DFT results

Ba4Ti2PtO10 in Cmce, neutral H interstitial, 34-atom cell; PBE; total spin magnetic moment of the cell 1 μ_B; highest spin moment of any atom 0.524 μ_B
chalcopyrite MgSiN2 in I-42d, neutral Mg vacancy, 32-atom cell; r2SCAN; total spin magnetic moment of the cell 2 μ_B; highest spin moment of any atom 0.339 μ_B
MoWSe$_2$Te$_2$ in P3m1, neutral vacancy on the Se sublattice (next to 3 W), 24-atom simulation cell, +2.25% equibiaxial strain parallel to (0001); rev-vdW-DF2; average nearest-neighbor outward relaxation at the defect site -0.105 angstrom; maximum host-atom displacement Δr$_{max}$ 0.129 angstrom
L12 PtNi3 in Pm-3m, neutral B interstitial, 32-atom cell; PBE; maximum host-atom displacement Δr$_{max}$ 0.116 angstrom